First-principles data

Formula	Space group	Functional	Remark	Result	observed
LiAg	P-6m2, hexagonal	DFT (r2SCAN)	-	enthalpy of formation -0.1 eV atom⁻¹	-
BiMnRuO6	P42nm	DFT (r2SCAN)	-	volumetric mass density 7.34 g cm⁻³; cohesive energy per atom 4.56 eV atom⁻¹	-
MgMn2Ga4	P4/mbm, tetragonal	DFT (r2SCAN)	the magnetic order is undecided	maximum atomic magnetic moment μ_max 3.46 μB; magnetisation μ0M 0.00 T; abs((N_↑ − N_↓)/(N_↑ + N_↓)) at EF 0.0 %; FM stabilisation energy against the most favourable competing order -15 meV per magnetic atom	-
LiMgNiH6	F-43m, cubic	PET-MAD, harmonic (on a structure that the potential relaxed and DFT didn't)	-	wavenumber of the lowest-lying q = 0 optical phonon computed with an ML potential (negative for an unstable mode) 215 1/cm; ω_max(Γ) (MLIP, no LO-TO splitting) 1818 1/cm; lowest cell-doubling zone-boundary phonon frequency (MLIP, imaginary modes shown as negative) 128 1/cm; frequency of the most unstable phonon mode with a machine-learned interatomic potential (negative, or 0 if all modes are stable) 0 1/cm; highest phonon wavenumber calculated with a machine-learning force field 1818 1/cm; first moment of the normalised phonon DOS from a machine-learned potential 801 1/cm	-
Ba2IrH5	P4/nmm, tetragonal	DFT (r2SCAN)	-	volumetric mass density 5.98 g cm⁻³; energy above the convex hull of competing phases 1 meV per atom; cohesive energy per atom 3.53 eV atom⁻¹	-
KOH·2H2O	P42mc, tetragonal	r2SCAN+rVV10	-	enthalpy of formation -1.2 eV atom⁻¹	KOH(H2O)2 (phase not stated): formation enthalpy = -251.2 kcal/mol (298.15 K)
BiMgF7	Imma	DFT (r2SCAN)	-	V/N 16 Å3/atom	-
BaFe2Se2S2	C2/m, monoclinic	DFT (r2SCAN)	-	volumetric mass density 4.52 g cm⁻³; energy above the convex hull of competing phases 5 meV per atom; cohesive energy per atom 4.28 eV atom⁻¹	-
ordered CsAu2Sb0.5P0.5	I-4m2, tetragonal	hybrid DFT (HSE06)	-	V/N 42 Å3/atom	-
LaAu2	P6/mmm, hexagonal	DFT (r2SCAN)	-	V/N 24 Å3/atom	-
MnFe2GeO6	R3, rhombohedral	r2SCAN+U	-	V/N 10 Å3/atom	-
ZnBe2N2	P-3m1, trigonal	hybrid DFT (HSE06)	-	computed smallest valence-to-conduction band separation at the same k-point 5.11 eV; volumetric mass density 4.85 g cm⁻³; energy above the convex hull of competing phases 102 meV per atom	-